Calculated properties

TiCu2Ge (P4/mmm, no. 123) | HSEsol | density of states within about 0.2 eV of the Fermi level: 0.315 states/eV per atom | mean Fermi velocity: 5.310 10⁵ m/s
Ni2Sn3 (P-3m1, no. 164) | r2SCAN | density of states within about 0.2 eV of the Fermi level: 0.512 states/eV per atom | Drude plasma energy (mean over directions): 6.699 eV | Drude plasma energy (in the basal plane): 6.668 eV | Drude plasma energy (along c): 6.761 eV | resistivity times mean free path, ρλ (mean over directions): 9.229 10⁻¹⁶ Ω m² | resistivity times mean free path, ρλ (in the basal plane): 9.552 10⁻¹⁶ Ω m²
RuRh4Ti5 (P4/mmm, no. 123) | optB88-vdW | density of states within about 0.2 eV of the Fermi level: 1.270 states/eV per atom
In3GaNSb3 (R3m) | PBEsol | density of states within about 0.2 eV of the Fermi level: 0.197 states/eV per atom | shear modulus (Hill average): 17.25 GPa | Young's modulus (Hill average): 46.45 GPa | elastic constant C11: 68.39 GPa | elastic constant C12: 40.87 GPa | elastic constant C13: 34.56 GPa